Computed values

[r²SCAN+rVV10] hydroxylated (-111) surface of monoclinic HfO2 with 2.3 terminal OH/nm² and 2.3 bridging OH/nm², band of the torsion of CH3 bonded to N (mixed with the skeletal bend at Si bonded to two C, N and O; the higher in wavenumber of 2 such; one mode per cell) at the reacting site after the step O-H* + SiMe2(NMe2)2 → O-SiMe2(NMe2)* + HNMe2, A_cell = 1.3 nm² (remark: the product may have lower forms): share of the named motion in the band = 65 %
[r²SCAN+rVV10] Ru(0001) with no preadsorbed species, band of the rock of NH2 bonded to N and Ru (mixed with the twist of NH2 bonded to N and Ru; one mode per cell) at the reacting site after the step N2H4 → NHNH2* + H* (N2H4 dissociates at a bond to H), A_cell = 1.0 nm² (remark: the product may have lower forms): share of the named motion in the band = 58 %
[r²SCAN+rVV10] otherwise H-covered Si(001)-2×1, band of the symmetric stretch of H bonded to B and Si (mixed with the antisymmetric stretch of H bonded to B and Si; one mode per cell) at the reacting site after the step B2H6(g) → BH3* + BH3(g) (at the two atoms of one dimer (bare Si and bare Ge)), 2.4 nm² cell (remark: the product may have lower forms): share of the named motion in the band = 62 %
[r²SCAN+rVV10] hydroxylated (0001) surface of α-Al2O3 at a bridging OH coverage of 15.3 nm⁻², band of the rock of CH3 bonded to C (the lower in wavenumber of 2 such; 2 modes per cell) at the reacting site after the step O-H* + Hf(MeCp)2Me(OMe) → O-Hf(MeCp)2(OMe)* + CH4, A_cell = 1.4 nm² (remark: the product may have lower forms): share of the named motion in the band = 65 %
[r²SCAN+rVV10] SiO2 (amorphous, surface OH: 4.1 nm⁻²), band of the twist of CH2 bonded to C and N (2 modes per cell) at the reacting site after the step O-H* + O-Hf(NEtMe)3* → (O)2Hf(NEtMe)2* + HNEtMe (earlier: Hf(NEtMe)4 binds at O-H and loses NEtMe as HNEtMe), A_cell = 1.5 nm² (remark: one small patch, and a learned potential made the glass; the product may have lower forms): share of the named motion in the band = 54 %
[r²SCAN+rVV10] (0001) surface of β-Si3N4 bearing 6.0 NH2 and 6.0 NH per square nanometer, band of the skeletal bend at CH bonded to two C and Hf (mixed with the bend of CH bonded to two C and Hf; 2 modes per cell) at the reacting site after the step N-H* + Hf(MeCp)2Me(OMe) → N-Hf(MeCp)2(OMe)* + CH4, A_cell = 1.5 nm² (remark: the product may have lower forms): share of the named motion in the band = 48 %
[r²SCAN+rVV10] NH2/H-terminated AlN(10-10) (one NH2 on each surface Al, one H on each surface N), band of the rock of NH2 bonded to Al (mixed with the Al-N stretch of NH2 bonded to Al; motion of the slab's own bonds; 4 modes per cell) at the reacting site before the step N-H* + Hf(NEtMe)4 → N-Hf(NEtMe)3* + HNEtMe, A_cell = 0.9 nm² (remark: less sure, as it couples to atoms that were held): share of the named motion in the band = 54 %
[r²SCAN+rVV10] Cu(111) with no preadsorbed species, band of the bend of NH bonded to C and two Cu (the 3rd highest in wavenumber of 4 such; one mode per cell) at the reacting site after the step aniline → NHPh* + H* (aniline dissociates at a bond to H), A_cell = 0.9 nm² (remark: the product may have lower forms): share of the named motion in the band = 49 %
[r²SCAN+rVV10] Ge(100)-(2×1), with one H on each dimer atom, band of the antisymmetric deformation of CH3 bonded to N (mixed with the antisymmetric deformation of CH3 bonded to C; scissor of CH2 bonded to C and N; the higher in wavenumber of 2 such; 4 modes per cell) at the reacting site after the step Ge-H* + Hf(NEtMe)4 → Ge-Hf(NEtMe)3* + HNEtMe, 1.3 nm² cell (remark: the product may have lower forms): share of the named motion in the band = 58 %
[r²SCAN+rVV10] fluorinated wurtzite ZnO(10-10), with 11.9 F per nm², band of the antisymmetric Zn-F stretch of F bonded to three Zn (mixed with the skeletal bend at Zn bonded to four F and O; skeletal bend at Zn bonded to two F and two O; 12 modes per cell), A_cell = 1.3 nm² (remark: less sure, as it couples to atoms that were held): share of the named motion in the band = 42 %